Simulation summary

* Nb2N (space group P-31m), dissolved W, rich limits set by the pure elements or spontaneous vacancies, ignoring other compounds: PBEsol on r2SCAN geometries (remark: the same calculation in r2SCAN missed its lab check) equilibrium E$_{a}$ for Nb-vacancy-assisted diffusion from the ground-state site, Nb-rich 6.73 eV, equilibrium activation energy Q for diffusion via Nb vacancies in the N-rich limit, measured from its lowest-energy site 5.12 eV
* bare Ru(0001) against amorphous Si$_{3}$N$_{4}$ having 4.3 NH$_{2}$ and 4.3 NH sites per nm², initial uptake of bis(ethylcyclopentadienyl)ruthenium after the inhibitor 1,3-dimethylimidazol-2-ylidene (100 Pa; a full layer wherever it stays), 10 Pa precursor partial pressure: transition-state theory on rev-vdW-DF2//r2SCAN+rVV10 (no better than guessing on published processes) (remark: this method missed its lab check on sticking probabilities; first steps on ideal surfaces, not a film's selectivity; one patch of a glass that a learned potential made; the slab has a lower form; this approach missed its lab check on selectivity; uptake on Ru(0001) is rough; uptake on Si3N4 is rough) log10 of the uptake selectivity for Ru(0001) over Si$_{3}$N$_{4}$ (ratio of rates) at 150 °C -7.3, log10 of the uptake selectivity for Ru(0001) over Si$_{3}$N$_{4}$ (ratio of rates) at 250 °C -6.0, log10 of the uptake selectivity for Ru(0001) over Si$_{3}$N$_{4}$ (ratio of rates) at 350 °C -5.0
* YRhSi (space group Pnma), r2SCAN structure, axes b < a < c: LAK ballistic conductance per unit area across the (111) plane 0.374 ×10¹⁵ S/m²
* interstitial H in amorphous In-Ga-Zn oxide (In:Ga:Zn = 1:3:2), mean over 4 sites with 1 Ga + 1 Zn around the site: hybrid DFT (HSE06) (remark: a learned potential made the glass; not checked against measurements; in r2SCAN it would probably ionise first at some sites; a larger cell would probably lower r2SCAN's barrier at some sites) smallest single-jump barrier for metal-bonded H to form a hydroxyl group, charge state -1 1.35 eV
* low-density a-InGaZnO$_{4}$ (5.53 g/cm³) with interstitial O, peroxo site, q = 0 geometry: d(O–Ga) = 1.87 Å, d(O–Zn) = 1.95 Å, d(O′–Zn) = 1.96 and 2.19 Å: HSE06 (relaxed in HSE06) (remark: a learned potential made the glass; not checked against measurements, and a related check on crystals missed; one site in one model; includes a lasting rearrangement of the glass; the glass itself moved as HSE06 relaxed it) correlation energy U 0.31 eV
* interstitial hydrogen in amorphous indium gallium oxide (In:Ga = 1:2), 180-atom model no. 1: DFT (r2SCAN) (remark: a learned potential made the glass; the activation energy is too high, to judge by measurements) migration energy for long-range transport measured from the global-minimum site, charge state +1 1.41 eV
* a-In–Ga–Zn–O with cation ratio In:Ga:Zn = 1:2:1, O atom (bonded to 3 Ga; 3.96 Å from the defect) at interstitial H (charge -1; as H on metal; nearest metals In at 1.8 Å, In at 2.6 Å, In at 3.2 Å, In at 3.4 Å and Ga at 3.4 Å): HSE06 on r2SCAN geometries (remark: such values missed their lab check; a learned potential made the glass; usually not the lowest form at this charge; the sign means little, as η is near 1) ¹⁷O quadrupole coupling C_Q (eQV_zz/h) -5.15 MHz
* a-In–Ga–Zn–O with cation ratio In:Ga:Zn = 5:1:6, In atom (bonded to 5 O; 3.52 Å from the defect) at interstitial H (charge +1; as a hydroxyl; nearest metals Zn at 2.2 Å, Zn at 2.5 Å, In at 2.6 Å, In at 2.7 Å and Ga at 2.9 Å): DFT (r2SCAN) (remark: such values missed their lab check, which had only other elements; a learned potential made the glass) ¹¹⁵In quadrupolar coupling constant C_Q 196 MHz, quadrupolar asymmetry 0.56
* the gas-phase dissociative electron attachment e⁻ + TiCpBr → TiBr + Cp⁻: B2GP-PLYP-D3(BJ)//ωB97X-D3(BJ) (remark: not checked against measurements) E$_{th}$ (thermochemical, 0 K) 2.90 eV
* a-Al$_{2}$O$_{3}$ with an OH site density of 7.2 sites/nm², inhibitor layer of 2,2,6,6-tetramethyl-3,5-heptanedione (enol) (bound by Hthd + OH* → C11H19O2* + H2O), A = 1.11 nm² per cell: ωB97M-V//r2SCAN+rVV10 (remark: r2SCAN+rVV10 missed its lab check on layers' densities and losses; one patch of a glass that a learned potential made; the slab has a lower form) incremental reaction energy per molecule from 0 to 0.9 molecules per nm² -1.05 eV, incremental reaction energy per molecule from 0.9 to 1.8 molecules per nm² -0.98 eV, incremental reaction energy per molecule from 1.8 to 2.7 molecules per nm² 2.86 eV
* hafnium zirconate (HfZrO$_{4}$) (space group Pc, No. 7), N$_\text{O}$, polar orthorhombic, layer-by-layer Hf/Zr ordering on (001), defect charge +2, total spin 1/2, O site (nearest neighbors: 2 Hf + 1 Zr, avg. 2.11 Å), defect point group ≈ C1: hybrid DFT (HSE06) N↑ − N↓ summed over all Hf atoms 0.01 electrons, N↑ − N↓ summed over all N atoms 0.76 electrons, N↑ − N↓ summed over all O atoms 0.23 electrons, N↑ − N↓ summed over all Zr atoms 0.00 electrons
* iridium (Ir) (space group Fm-3m, No. 225), freestanding 0.67 nm thick membrane with (111) surface orientation, made, 3 atomic planes, ordered array of 7.8 N adatoms per nm² on the upper surface, at 300 K, current flow in the [1-21] direction: RPBE on rescaled r2SCAN geometries (remark: not checked against measurements) Sharvin conductance per width G$_{Sh}$/W at a Fermi-level offset of -0.2 eV 12.4 G₀/nm, Sharvin conductance per width G$_{Sh}$/W at a Fermi-level offset of -0.1 eV 12.1 G₀/nm, Sharvin conductance per width G$_{Sh}$/W at a Fermi-level offset of +0.1 eV 11.0 G₀/nm, Sharvin conductance per width G$_{Sh}$/W at a Fermi-level offset of +0.2 eV 10.6 G₀/nm